Task: estimate the r2SCAN+rVV10 result for one He atom in amorphous Nb2O5 (at one cell's lowest site, centred 2.77 Å from the nearest atom of the undisturbed glass, closest contact He to O 2.80 Å, at rest) (remark: a learned potential made the glass).
Answer: harmonic wavenumber of the guest with the glass held still (highest mode) 190 cm-1, harmonic wavenumber of the guest with the glass held still (2nd highest mode) 150 cm-1 and harmonic wavenumber of the guest with the glass held still (3rd highest mode) 110 cm-1

Q: What does HSE06 give for one N atom replacing one O atom in a-InGaZnO$_4$ (at an O site originally bonded to Ga at 1.93 Å, Zn at 1.95 Å, Ga at 1.97 Å) (remark: a learned potential made the glass; not checked against measurements, and a related check on crystals missed; a single hole may be bound too weakly; one site in one model; includes a lasting rearrangement of the glass)?
A: The transition level below conduction band (+1/0) is 0.96 eV and the transition level above valence band (+1/0) is 1.70 eV.

Q: What does PBEsol ΔSCF on r2SCAN+rVV10 geometries give for a Cl atom (in ClH2Si; bonded to Si) of reacted SiH2Cl2 (split into ClH2Si (on As) and Cl (on Ga)) on bare GaAs (110) substrate (surface coverage 0.74 nm⁻²) (remark: its lab check passed, but had no case like this; other products may be lower)?
A: The core-level Cl 2p3/2 binding energy (from the vacuum level of the adsorbate-free surface, calibrated to one measured line) is 204.78 eV.

Task: estimate the r2SCAN on r2SCAN+rVV10 geometries result for an F atom (in F4W; bonded to W; one of 3 alike) of reacted WF6 (split into F4W (on Al and O) and 2 × F (on Al)) on pristine (0001) facet of α-phase Al$_2$O$_3$ (surface coverage 0.73 nm⁻²) (remark: other products may be lower).
Answer: Bader charge of F (ground state) -0.55 e and range of the initial-state F 1s shifts over the like atoms (highest less lowest) 0.35 eV

Q: What does HSE06 on r2SCAN geometries give for a Zn atom (bonded to 4 O; 3.06 Å from the defect) at an O vacancy (charge 0; the missing O was bonded to 3 In and 1 Ga; nearest metals In at 1.3 Å, Ga at 2.0 Å, In at 2.4 Å, In at 2.5 Å and Zn at 3.1 Å) in amorphous InGaZnO_x (In/Ga/Zn molar ratio 1/2/1) (remark: such values missed their lab check; a learned potential made the glass; the sign means little, as η is near 1)?
A: The quadrupole coupling C_Q of ⁶⁷Zn is 18.9 MHz.

Q: What does HSE06 on r2SCAN+rVV10 geometries give for Fm3̄m Al$_{0.75}$Sc$_{0.25}$N with oxygen on 6.25% of its anion sites and charge-compensating vacancies on 2.08% of its cation sites (fully relaxed Al$_{35}$Sc$_{12}$N$_{45}$O$_3$ supercell, one special quasi-random structure) (remark: this method missed its lab check)?
A: The calculated band gap (counting any defect levels) is 3.12 eV.

Q: What does ωB97M-V give for the gas-phase reaction AlMeCl2 + H2O → AlMeCl(OH) + HCl?
A: The magnitude of the transition state's imaginary frequency is 269 cm-1, the O-H distance in the transition state (breaking bond) is 1.578 Å, the Al-Cl distance in the transition state (breaking bond) is 2.543 Å, the Cl-H distance in the transition state (forming bond) is 1.370 Å and the Al-O distance in the transition state (forming bond) is 1.764 Å.

Task: estimate the transition-state theory on HSE06-D3(BJ)//r2SCAN+rVV10 (no better than guessing on published processes) result for the initial uptake of PCl3 with no inhibitor on Si(110), with one H on each top Si atom versus amorphous SiO2 with 4.1 OH per nm² (precursor supplied at 10 Pa) (remark: r2SCAN+rVV10 missed its lab check on sticking probabilities; first steps on ideal surfaces, not a film's selectivity; one patch of a glass that a learned potential made; the limits are for a further step that takes 1 s or no time; the slab has a lower form; this approach missed its lab check on selectivity).
Answer: lower limit of log10 of the uptake rate on H-terminated Si(110) over that on SiO2 (400 °C) -5.6, lower limit of log10 of the uptake rate on H-terminated Si(110) over that on SiO2 (500 °C) -4.8, upper limit of log10 of the uptake rate on H-terminated Si(110) over that on SiO2 (400 °C) -4.3 and upper limit of log10 of the uptake rate on H-terminated Si(110) over that on SiO2 (500 °C) -3.8

Task: estimate the r2SCAN result for a (01-12)-oriented surface of rhombohedral NbLiO$_3$ in R3c (structure type: LiNbO$_3$, slab: 18.7 Å, cell: 1×1 (relaxed), plane spacing at cut: 0.98 Å, terminations: Li and O (opposite sides), face: Li-terminated, site: O, depth below outermost atom: 1.56 Å) (remark: may depend on the slab's thickness).
Answer: outward displacement from the bulk site 0.07 Å, lateral displacement from the bulk site 0.05 Å, Bader charge -1.30 e and shortest O-Nb distance 1.897 Å

Task: estimate the DD-PBE0 on HSE06 geometries result for the point defect F$_\text{O}$ in α-quartz GeO$_2$ in P3$_1$21 (charge 0, spin 1/2, about C1 symmetry, nucleus: O with 2 Ge at 1.74 to 1.77 Å, 1.77 Å from the atom with the most spin) (remark: this charge is never the stable one).
Answer: isotropic ¹⁷O hyperfine coupling a -85.7 MHz, axial ¹⁷O hyperfine coupling b (A∥ = a + 2b) -20.3 MHz, quadrupole coupling eQVzz/h of ¹⁷O -6.77 MHz and net spin on the atom (in its Voronoi cell) 0.120 electrons

Q: What does PBEsol ΔSCF on r2SCAN+rVV10 geometries give for a C atom (bonded to 3 H and C; one of 2 alike) of intact adsorbed SiMe3(NEt2) on bare Ru(0001) (coverage 0.99 per nm²) (remark: not checked against measurements; the hole is probably overscreened in this small cell; a charge-transfer final state, so the main line may lie higher)?
A: The core-level C 1s binding-energy shift (relative to C bonded to 3 H and C in gaseous SiMe3(NEt2), after adding the adsorbate-free surface's work function) is 0.18 eV.

Q: What does PBEsol on r2SCAN geometries give for Sn on Ta's site in amorphous Ru37Ta37N26 (mean over sites) (remark: not checked against measurements; a learned potential made the glass; only 1 site gave a value; sites were chosen for an easy hop of the host's atom)?
A: The barrier to hop into a neighbouring Ta vacancy is 0.70 eV.

Q: What does HSE06 give for a Si atom (bonded to 4 C at 1.70 to 1.89 Å; bonded to the added C; 5.0 Å into the 4H-SiC from the interface) at interstitial C (charge -2; 6.5 Å into the 4H-SiC from the interface) in a stack of 4H-SiC(11-20) with an overlayer of SiO$_2$ (remark: one small model of the interface)?
A: The intrinsic-atomic-orbital (IAO) charge of Si (ground state) is 1.03 e.

Task: estimate the LAK on r2SCAN geometries result for an O atom (bonded to 3 In; 3.40 Å from the defect) at an O vacancy holding two H (charge +2; as one H on metal and a hydroxyl; the missing O was bonded to 4 In; nearest metals In at 2.1 Å, In at 2.3 Å, In at 2.6 Å, In at 2.6 Å and In at 3.3 Å) in amorphous In-Ga-Zn oxide (In:Ga:Zn = 4:2:3) (remark: such values missed their lab check; a learned potential made the glass).
Answer: quadrupole coupling C_Q of ¹⁷O 3.95 MHz

Q: What does LDA give for antipolar orthorhombic (Pbca) HfO$_2$ doped with 18.8 cat.% Ce (fully relaxed Hf$_{26}$Ce$_6$O$_{64}$ supercell, one special quasi-random structure)?
A: The shortest edge of the pseudocubic cell is 5.051 Å, the middle edge of the pseudocubic cell is 5.085 Å and the longest edge of the pseudocubic cell is 5.224 Å.

Q: What does r2SCAN give for P42/mnm SnO$_2$ containing 8.6×10²⁰ Nb atoms/cm³ in place of 3.12% of the Sn atoms (periodic dopants in the neutral charge state, lattice vectors of the r2SCAN-relaxed undoped host, spin-orbit effects omitted) (remark: not checked against measurements; its carriers are neither clearly free nor bound)?
A: The share of the conduction band edge on Nb is 0.7 % and the spin splitting of the conduction band edge (minority minus majority) is 0.008 eV.